Calculated properties

When the VB3(11-20) surface (R-3m, #166) (slab thickness = 7.3 Å) is calculated with r2SCAN, the workfunction is 4.87 eV.

When the Ti2NbPt3(001) surface (Imma, #74) (slab thickness = 5.9 Å) is calculated with r2SCAN, the workfunction is 4.36 eV.

When the Ti3Nb2Ru5(110) surface (P4/mmm, #123) (slab thickness = 8.7 Å) is calculated with PBEsol, the workfunction is 4.55 eV.

When the MgSc4Ag(110) surface (P4/mmm, #123) (slab thickness = 9.2 Å) is calculated with r2SCAN, the workfunction is 3.15 eV.

When the Sr3RhN3(0001) surface (P6_3/m, #176) (slab thickness = 10.5 Å) is calculated with r2SCAN, the workfunction is 2.84 eV.

When the Ca2Rh(111) surface (Fm-3m, #225) (slab thickness = 15.7 Å) is calculated with r2SCAN, the workfunction is 2.60 eV.

When the Hf3Ti2In(010) surface (Cmmm, #65) (slab thickness = 13.2 Å) is calculated with HSE06, the workfunction is 3.86 eV.

We ran r2SCAN on the CaPdCuZn(11-20) surface (R3m, #160) (slab thickness = 4.3 Å) and found that its workfunction is 3.95 eV.